{"formula": "α-cristobalite SiO2(101) at a single-silanol coverage of 4.9 groups/nm²", "case": "etch step (*CH2)SiF3 + HF(g) → *CH3 + SiF4(g) (HF breaking the last Si-C back bond), in-plane cell area of 1.63 nm²", "xc": "r²SCAN+rVV10", "slab HOMO energy vs. vacuum after reaction, with any gas-phase product removed [eV]": -7.98, "vacuum-referenced energy of the slab's lowest unoccupied state after reaction and desorption of any volatile product [eV]": -1.35, "change in outward dipole moment per cell after the reaction step and removal of any gaseous product, relative to the surface before the step [e Å]": 0.24}
{"formula": "Ge(110) surface with Cl termination", "case": "reaction SiH3(g) + Cl* → SiH3Cl(g) (abstraction by a radical) at a surface Ge atom, surface supercell of 1.36 nm²", "xc": "HSE06-D3(BJ)//r²SCAN+rVV10", "remark": "not checked against measurements; includes the strain of a crowded layer", "energy change on going from the separated reactants to the separated products [eV]": -1.47, "E(adsorbed products) − E(separated reactants), before desorption [eV]": -1.88, "ΔE_des of the gaseous product [eV]": 0.41}
{"formula": "single interstitial Rh atom in a-Ga2O3", "case": "in charge state +3, E_F = (E_VBM + E_CBM)/2, averaged over the most favourable site per cell", "xc": "PBEsol on r²SCAN geometries", "remark": "not checked against measurements; a learned potential made the glass", "incorporation energy with respect to bulk Rh [eV]": 0.85, "solution energy relative to an isolated Rh atom [eV]": -5.83}
{"formula": "monoclinic ZrO2", "sg": "P2_1/c", "case": "vanadium replacing Zr, total spin moment of 1 μB in the +2 charge state and 0 μB in the +1 charge state", "xc": "DD-r²SCAN + one-dimensional multiphonon theory with HSE06 coupling", "remark": "the same atoms are lower as another defect; the host also self-traps holes; from an extrapolated curve; such values missed their lab check badly, and real capture can be far faster", "direct multiphonon-emission cross section for valence-band hole capture at 300 K, q = +1 [cm²]": 7.3e-18}
{"formula": "tungsten carbide WC", "sg": "P-6m2", "case": "Ga replacing W", "xc": "r2SCAN", "remark": "not checked against measurements", "solution energy of Ga relative to bulk Ga and bulk W [eV]": 4.83}
{"formula": "V_Si near the SiO2/Si0.75Ge0.25(110) interface (Si0.75Ge0.25 pseudomorphic to Si)", "case": "at a depth of 2.9 Å in the Si0.75Ge0.25 from interface 1", "xc": "r2SCAN", "remark": "one site in one model; a metastable level in HSE06; the carrier is trapped on other atoms nearby; the same calculation in HSE06 missed its lab check", "-1/-2 CTL relative to the Si0.75Ge0.25 VBM [eV]": 0.45}
{"formula": "amorphous Si3N4 surface carrying 4.3 × 10¹⁴ NH2/cm² and 4.3 × 10¹⁴ NH/cm²", "case": "band of the symmetric N-H stretch of hydrogen-bonded NH2 bonded to Si (mixed with the antisymmetric N-H stretch of weakly hydrogen-bonded NH2 bonded to Si; one mode per cell) at the reacting site before the step N-H* + HfCl4 → N-HfCl3* + HCl, simulation cell of 1.2 nm²", "xc": "r²SCAN+rVV10", "remark": "not checked against measurements; one small patch, and a learned potential made the glass", "out-of-plane IR intensity per cell [km/mol]": 0.2}
{"formula": "Si2H6* → SiH3SiH2* + H* step on Si-terminated TaSi2(10-12) at a CH3 precoverage of 7.9 nm⁻²", "case": "A = 1.53 nm²", "xc": "harmonic transition-state theory on RPBE//rev-vdW-DF2", "remark": "the surface itself rearranges; an adsorbed state may be short-lived; it may split as it lands; the layer has a lower arrangement that the search missed; the layer rearranges into a higher form than its reference, and a lower one may exist; the barrier may be too low, as DFT didn't follow the whole path; the reactant is unbound in this method, so this means little", "lg(k_fwd/s⁻¹) at 200 °C": -0.8, "lg(k_fwd/s⁻¹) at 300 °C": 1.1, "lg(k_fwd/s⁻¹) at 400 °C": 2.5}
{"formula": "amorphous In-Ga-Zn oxide (In:Ga:Zn = 1:3:6)", "case": "O atom (bonded to 1 Ga and 3 Zn; 3.01 Å from the defect) at an O vacancy holding one H (charge +1; as H on metal; the missing O was bonded to 4 Zn; nearest metals Zn at 1.8 Å, Zn at 2.1 Å, Zn at 2.7 Å, Zn at 2.8 Å and Ga at 3.5 Å)", "xc": "r2SCAN", "remark": "not checked against measurements; a learned potential made the glass; without the cell's charged background, about 0.2 eV higher per unit of positive charge; with the core hole its sign may differ", "O 1s binding energy shift in the initial-state approximation, relative to the O mean in the pristine film [eV]": -0.28, "initial-state O 1s core-level binding energy shift relative to the same atom in the defect-free structure [eV]": 0.16}
{"formula": "bare Ag(111)", "case": "ordered monolayer of the phosphonic acid C11H25O3P (R-PO(OH)2 → RPO3H* + ½ H2, R = undecyl), 3.47 molecules per nm², 1 per cell", "xc": "optB88-vdW on rev-vdW-DF2 geometries", "remark": "not checked against measurements", "energy of reaction per attached molecule starting from the unfunctionalised substrate and the gas (negative if downhill) [eV]": -2.39}
{"formula": "amorphous indium-zinc oxide (1:2 In:Zn)", "case": "O atom (bonded to 1 In and 3 Zn at 1.96 to 2.20 Å), defect-free quenched configuration #6", "xc": "HSE06 on r²SCAN geometries", "remark": "such values missed their lab check; a learned potential made the glass", "nuclear quadrupole coupling constant C_Q of ¹⁷O [MHz]": -2.28}
{"formula": "amorphous indium-gallium oxide (2:1 In:Ga)", "case": "O atom (bonded to 3 In and 1 Ga; 3.38 Å from the defect) at an O vacancy (charge +2; the missing O was bonded to 4 In; nearest metals In at 2.1 Å, In at 2.2 Å, In at 2.4 Å, In at 2.7 Å and In at 3.2 Å)", "xc": "LAK on r²SCAN geometries", "remark": "such values missed their lab check; a learned potential made the glass", "nuclear quadrupole coupling constant C_Q of ¹⁷O [MHz]": -1.60}